Computed values

When Li on Mg's site next to N on O's site in MgO (space group Fm-3m) (charge -1, spin 1/2, about C4v symmetry, nucleus: Mg with 5 O at 2.08 to 2.15 Å and 1 N at 2.10 Å, 2.1 Å from the atom with the most spin, mean of 4 alike) is calculated with HSE06 (remark: the isotropic part lacks core polarization), the ²⁵Mg isotropic hyperfine coupling constant is 3.70 MHz and the anisotropic ²⁵Mg hyperfine coupling constant b (A∥ = a + 2b) is -0.20 MHz.